formula  space group  functional  result
CoPdSb4  P2/m  r²SCAN  Bader partial charge averaged over Co sites -0.27 e; Bader partial charge averaged over Pd sites -0.55 e; Bader partial charge averaged over Sb sites 0.20 e
RbK2TlI4  P2/m  r2SCAN shifted to the HSE06 gap with spin–orbit coupling  optical absorption edge at 1 μm⁻¹ (direct transitions only) 3.86 eV; calculated absorption onset energy minus bandgap 0.02 eV; optical absorption edge at 10 μm⁻¹ (direct transitions only) 4.08 eV; direct absorption coefficient at 589 nm 0.00 per μm; η_max of an ideal 0.5 μm thick solar cell (direct transitions only) 0.1 %
FrGdSe4  P4/nbm  r2SCAN+rVV10  magnitude of the Gd spin magnetic moment with spin-orbit coupling 6.99 μB
CeS4Cl4  P-1  HSE  magnitude of the largest Ce magnetic moment within atomic spheres 0.70 μB
HfRh5Ge  P4/mmm  r²SCAN  width of the hyperbolic region 0.00 eV; average interband dielectric loss factor ε″ over the 800–2500 nm band 45
MgZr2In5  Pbam  r²SCAN  shear modulus μ 40.1 GPa; Young modulus 103 GPa; Poisson's ratio σ 0.29; mass per unit volume 7.42 g/cm3; bulk modulus B 81.6 GPa; universal anisotropic index 0.02
VCr4Mn5  P4/mmm  r²SCAN  average interband dielectric loss factor ε″ over the 800–2500 nm band 11
Y6SnS5  C2/m  r²SCAN  enthalpy of formation -2.01 eV atom⁻¹